Computed values

Cs$_{3}$SrSn$_{2}$Cl$_{9}$ (space group P$\bar{3}$m1, No. 164) | r2SCAN+rVV10 | in-plane electron effective mass m*$_{ab}$: 0.58 m_e | effective mass of electrons along the crystallographic c axis: 1.1 m_e
Ga$_{5}$O$_{7}$(OH) (space group P6$_{3}$mc, No. 186) | r2SCAN meta-GGA | in-plane electron effective mass m*$_{ab}$: 0.27 m_e | effective mass of electrons along the crystallographic c axis: 0.30 m_e
Cs$_{3}$ErY$_{2}$S$_{6}$ (space group C2/m, No. 12) | r2SCAN+rVV10 | m$_{e}$* along a: 0.44 m_e | electron effective mass m$_{e}$* along the b direction: 0.45 m_e | effective electron mass along c*: 0.56 m_e
MnTiO3 (space group R-3c) | r2SCAN+U | in-plane electron effective mass m*$_{ab}$: 1.3 m_e | effective mass of electrons along the crystallographic c axis: 1.1 m_e